GGA-PBEsol gives a neutral Va_Sn center (site 2 of 2) in Sn5La8Te (I-4) (supercell size: 28 atoms) a DOS near E_F (about ±0.4 eV) of 0.956 states/eV per atom.
r2SCAN+D3(BJ) predicts that a neutral Ta vacancy (site 1 of 4) in Ta15Ru (Pm-3m) (32-atom cell) has a DOS near E_F (about ±0.4 eV) of 1.030 states/eV per atom.
DFT-LDA gives ordered NbPtS2Te1.5Se0.5 (P1) a DOS near E_F (about ±0.4 eV) of 0.513 states/eV per atom.
r²SCAN gives a neutral Va_Si center (site 1 of 7) in Ti7TaSi7Ge (Pm) (supercell size: 32 atoms) a DOS near E_F (about ±0.4 eV) of 0.595 states/eV per atom.
r2SCAN+rVV10 gives ZnSc3O (Pm-3m) a DOS near E_F (about ±0.4 eV) of 0.430 states/eV per atom.
HISS gives a neutral Y-on-Fe antisite in Y3Fe4Si4 (I-43m) (33-atom cell) a DOS near E_F (about ±0.4 eV) of 0.362 states/eV per atom.
HSE predicts that a Ga_Si center in ordered PtCoSi0.5Ge0.5 (P4mm) (1 in every 4 substituted) has a DOS near E_F (about ±0.4 eV) of 0.187 states/eV per atom, a spin polarisation near the Fermi level of -33.24 %, a total magnetization of the cell of 8.799 Bohr magnetons and a highest spin magnetic moment among all atomic sites of 1.659 Bohr magnetons.
GGA-PBEsol gives a neutral Ta vacancy (next to 8 Mo) in Ta4Mo3Ir (Pmmm) (32-atom cell) a DOS near E_F (about ±0.4 eV) of 0.669 states/eV per atom.
r2SCAN+rVV10 gives a neutral N interstitial in monoclinic V6C5 (C2/m) (33-atom cell) a DOS near E_F (about ±0.4 eV) of 0.503 states/eV per atom.
HSE gives Cu14ZnGe (Amm2) a DOS near E_F (about ±0.4 eV) of 0.230 states/eV per atom.
HSE predicts that TaNb2Mn3 (P4/mmm) has a DOS near E_F (about ±0.4 eV) of 0.225 states/eV per atom.
r²SCAN predicts that Bi2Ag2Ba (P-1) has a DOS near E_F (about ±0.4 eV) of 0.317 states/eV per atom.
vdW-DF-cx gives In4Pd8LaSr19 (Cm) a DOS near E_F (about ±0.4 eV) of 0.593 states/eV per atom.
DFT-LDA gives P substituting for Sb in Sc2SbBi (P63/mmc) (25% P) a DOS near E_F (about ±0.4 eV) of 0.321 states/eV per atom.
r²SCAN predicts that a neutral Va_P center in Al2In2N3P (Pm) (supercell size: 32 atoms) has a DOS near E_F (about ±0.4 eV) of 0.095 states/eV per atom.
r²SCAN gives Hf2Nb2TaTi3C8 (P1) a DOS near E_F (about ±0.4 eV) of 0.252 states/eV per atom and an excess enthalpy over a mechanical mixture of C2/m HfNbTi2C4 and C2/m HfNbTa2C4 of -13.32 meV per atom.
r²SCAN predicts that Ti2Mo6CN3 (C2) has a DOS near E_F (about ±0.4 eV) of 0.447 states/eV per atom.
PBEsol+D3(BJ) gives a Sb_Te center in Te (Pm-3m) (1 in every 64 substituted) a DOS near E_F (about ±0.4 eV) of 0.598 states/eV per atom.
DFT-LDA gives Cd3Ir4Si (Fmmm) a DOS near E_F (about ±0.4 eV) of 0.488 states/eV per atom.
r2SCAN+D3(BJ) predicts that Pt5Ir4 (I4/mmm) has a DOS near E_F (about ±0.4 eV) of 1.328 states/eV per atom.
r²SCAN gives In4Ag3LiBa2 (P-4m2) a DOS near E_F (about ±0.4 eV) of 0.635 states/eV per atom.
DFT-LDA predicts that a Ti_V center (site 2 of 2) in Mo5V3 (P4/mmm) (x_Ti = 16.7%) has a DOS near E_F (about ±0.4 eV) of 0.707 states/eV per atom.
r2SCAN+SOC predicts that Hf substituting for W (site 2 of 7) in Ta4NbW11 (P-4m2) (4.55% Hf) has a DOS near E_F (about ±0.4 eV) of 0.529 states/eV per atom.
r²SCAN predicts that CuDySb2 (P4/nmm) has a DOS near E_F (about ±0.4 eV) of 0.658 states/eV per atom, a spin polarisation near the Fermi level of -53.21 % and a highest spin magnetic moment among all atomic sites of 4.713 Bohr magnetons.